First-principles data

ZnAl2Se4 (P-42m) / r2SCAN / K$_0$: 50 GPa; vs experiment: ZnAl2Se4 (defect chalcopyrite, I-4): bulk modulus 43.7 GPa (second-order Birch-Murnaghan fit, high-pressure X-ray diffraction)
orthorhombic LaNpF$_6$ (Imm2, #44) / r2SCAN shifted to the HSE06 gap / absorption threshold for vertical transitions at α = 1 μm⁻¹: 4.22 eV / computed absorption onset relative to the band gap: 0.10 eV / absorption threshold for vertical transitions at α = 10 μm⁻¹: 6.26 eV / direct contribution to the absorption coefficient at 589 nm: 0.00 per μm / photovoltaic efficiency limit of a 0.5 μm film from direct optical transitions: 0.0 %
BaCu2Sb3 (I4/mmm) / r2SCAN+rVV10 / imaginary part of the dielectric constant due to interband transitions at 3 eV: 9.5 / imaginary part of the dielectric constant due to interband transitions at 5 eV: 8.2
tetragonal HfNiPdZn (I-4m2, #119) / r2SCAN / DOS at the Fermi level (SOC included): 0.36 per eV per atom
rhombohedral SrPd$_4$Zn$_2$Al (R-3m, #166) / r2SCAN / real part of the dielectric function at 633 nm: -7.4 / imaginary part of the dielectric function at 633 nm: 11
monoclinic Mg$_2$AgAl$_2$ (C2/m, #12) / r2SCAN / reflectivity at 450 nm: 80 % / reflectivity at 550 nm: 80 % / reflectivity at 633 nm: 79 % / reflectivity at 650 nm: 78 %
La2AuTe (R-3m) / r2SCAN+rVV10 / principal component of the electric field gradient at the lanthanum site: -4.36 ×10²¹ V/m² / quadrupole asymmetry parameter for lanthanum: 0.00 / magnitude of C$_Q$(La): 21.7 MHz / frequency of the uppermost La NQR line: 4.66 MHz / principal component of the electric field gradient at the tellurium site: 1.42 ×10²¹ V/m² / quadrupole asymmetry parameter for tellurium: 0.00
hexagonal Ba$_2$Pt$_7$Ga$_{12}$ (P-6, #174) / r2SCAN / Ba 5d PDOS at E$_F$ (states/eV/Ba atom): 0.28 / Pt 5d PDOS at E$_F$ (states/eV/Pt atom): 0.18 / Ga 4s PDOS at E$_F$ (states/eV/Ga atom): 0.041 / Ga 4p PDOS at E$_F$ (states/eV/Ga atom): 0.30
CePaN2 (R-3m) / r2SCAN / unscreened Drude plasma energy: 3.16 eV / position of the lowest plasmon resonance: 12.48 eV / Q$_{LSP}$ (−ε′/ε″) at 633 nm: 0.11 / solar-weighted absorptance of an optically thick sample: 53 % / visible transmittance T$_{vis}$ at a film thickness of 10 nm: 56 % / mean ε2 over 800–2500 nm (interband only, no Drude term): 25
Sr3IrCu (Pmmn) / r2SCAN / plasma frequency: 2.40 eV / √⟨v_F²⟩: 5.03 ×10⁵ m/s / product of resistivity and mean free path: 45.0 ×10⁻¹⁶ Ω m² / lowest Drude plasma frequency: 1.94 eV / maximum plasma frequency: 3.02 eV / ρλ along the most favorable axis: 30.3 ×10⁻¹⁶ Ω m²
triclinic C$_{22}$H$_{30}$MnN$_{12}$O$_8$ (P-1, #2) / r2SCAN+rVV10 / magnetic moment per atom: 0.07 Bohr magnetons per atom
tetragonal V$_5$Fe$_4$Ru (P4/mmm, #123) / r2SCAN / J$_s$: 0.26 T / spin polarization of the density of states at the Fermi level: 5 %
monoclinic AsP (P2$_1$/m, #11) / r2SCAN+rVV10 / G-modulus: 22.4 GPa / modulus of elasticity: 53.0 GPa / Poisson's ratio ν: 0.18 / D$_{calc}$: 3.74 g/cm3 / bulk modulus: 11.1 GPa / universal anisotropy index A^U: 11
triclinic ordered MgIn$_{1.75}$Ga$_{0.25}$ (P-1, #2) / r2SCAN / spectral width of the indefinite-permittivity range: 0.00 eV / mean ε2 over 800–2500 nm (interband only, no Drude term): 99
tetragonal Mg$_3$RuPt$_{12}$ (P4/mmm, #123) / r2SCAN / max. atomic-sphere spin moment m$_s$: 1.94 μ_B
trigonal KBiCdCl$_6$ (P-31c, #163) / r2SCAN+rVV10 / 3p-projected electron count per K site in the occupied bands: 6.0 / band center ε_3p − E$_{VBM}$ of occupied K states: -11.32 eV / 6s-projected electron count per Bi site in the occupied bands: 2.0 / band center ε_6s − E$_{VBM}$ of occupied Bi states: -8.58 eV / 6p-projected electron count per Bi site in the occupied bands: 1.8 / 4d-projected electron count per Cd site in the occupied bands: 10
orthorhombic PdPt$_5$Zn$_2$ (Pbam, #55) / r2SCAN / reflection dip wavelength λ$_{dip}$: 650 nm / R at the reflectance dip: 64 %
tetragonal Rb$_2$TcI$_4$Br$_2$ (I4/mmm, #139) / r2SCAN+rVV10 / magnitude of m$_s$(Tc) with SOC: 2.20 μ_B
tetragonal CaLaY$_2$Fe (P4/mmm, #123) / r2SCAN / ρλ along the worst axis: 57.9 ×10⁻¹⁶ Ω m²
tetragonal SrPbSnBr$_6$ (P4$_2$nm, #102) / r2SCAN+rVV10 / 6s-projected electron count per Pb site in the occupied bands: 2.0 / band center ε_6s − E$_{VBM}$ of occupied Pb states: -6.99 eV / 6p-projected electron count per Pb site in the occupied bands: 1.3 / 5s-projected electron count per Sn site in the occupied bands: 2.0 / band center ε_5s − E$_{VBM}$ of occupied Sn states: -4.94 eV / 5p-projected electron count per Sn site in the occupied bands: 1.4
chalcopyrite ZnSiN$_2$ / r2SCAN / splitting of the top two valence bands: 0.44 eV
orthorhombic Ba$_2$MgPt$_2$ (Immm, #71) / r2SCAN / V/N: 27.5 Å³/atom
cubic Li$_3$VSe$_4$ (P-43m, #215) / r2SCAN+rVV10 shifted to the HSE06 gap / long-wavelength refractive index: 2.14 / ε$_∞$: 4.56 / index of refraction at 589 nm: 2.34 / absorption threshold for vertical transitions at α = 1 μm⁻¹: 2.97 eV / computed absorption onset relative to the band gap: 0.52 eV / absorption threshold for vertical transitions at α = 10 μm⁻¹: 3.00 eV
tetragonal MgGa$_2$SiN$_4$ (I-42m, #121) / r2SCAN shifted to the HSE06 gap / absorption threshold for vertical transitions at α = 1 μm⁻¹: 4.41 eV / computed absorption onset relative to the band gap: 0.22 eV / absorption threshold for vertical transitions at α = 10 μm⁻¹: 5.17 eV / direct contribution to the absorption coefficient at 589 nm: 0.00 per μm / photovoltaic efficiency limit of a 0.5 μm film from direct optical transitions: 0.0 %
orthorhombic BaRhAl (Pnma, #62) / r2SCAN / L* (CIELAB colour): 78 / a* (CIELAB colour): 1 / color parameter b*: 2 / colour coordinate C* (CIELAB): 2
Pr2SiO4(CN2) (P-1) / r2SCAN / splitting of the top two valence bands: 0.15 eV
tetragonal LaPdPtSi$_2$ (P4/nmm, #129) / r2SCAN / 5d-projected electron count per Pt site in the occupied bands: 8.9 / band center ε_5d − E$_F$ of occupied Pt states: -4.47 eV / 3p-projected electron count per Si site in the occupied bands: 2.8 / band center ε_3p − E$_F$ of occupied Si states: -3.58 eV
rhombohedral ordered Mg$_{0.5}$Zn$_{0.5}$TiPt$_2$ (R-3m, #166) / r2SCAN / mean ε2 over 800–2500 nm (interband only, no Drude term): 32
C13H14Cl2SiZr (P-1) / r2SCAN+rVV10 / V/N: 10.7 Å³/atom
orthorhombic Cr$_3$GeC (Cmcm, #63) / r2SCAN / Cr 3d PDOS at E$_F$ (states/eV/Cr atom): 0.63 / Ge 4s PDOS at E$_F$ (states/eV/Ge atom): 0.021 / Ge 4p PDOS at E$_F$ (states/eV/Ge atom): 0.12 / C 2p PDOS at E$_F$ (states/eV/C atom): 0.13
rhombohedral CoPuF$_6$ (R-3, #148) / r2SCAN+U / energy above the convex hull: 64 meV per atom / D$_{calc}$: 5.67 g/cm3
tetragonal Ca$_5$Mg$_4$Ga (P4/mmm, #123) / r2SCAN / 4s-projected electron count per Ga site in the occupied bands: 1.7 / band center ε_4s − E$_F$ of occupied Ga states: -5.70 eV / 4p-projected electron count per Ga site in the occupied bands: 3.1 / band center ε_4p − E$_F$ of occupied Ga states: -1.31 eV